Computed values

With HSE06, we obtain for a Si atom (bonded to 1 H at 1.43 Å and 3 N at 1.71 to 1.76 Å; bonded to the added H; 3.6 Å into the amorphous Si3N4 from the interface) at interstitial H (charge -1; 4.6 Å into the amorphous Si3N4 from the interface) in a stack of Si3N4-covered Si(001) (remark: one small model of the interface) a q_IAO(Si) in the ground state of 1.23 e.